[HISS] Al3 As1 Bi3 In1 (Amm2, orthorhombic): calculated min. direct gap = 0.460 eV
[MVS] Mo1 Ni1 Si2 (Cm, monoclinic): density of electronic states g(E) within roughly 0.2 eV on either side of the Fermi level = 0.505 states/eV per atom, average band velocity magnitude at E_F = 2.875 10⁵ m/s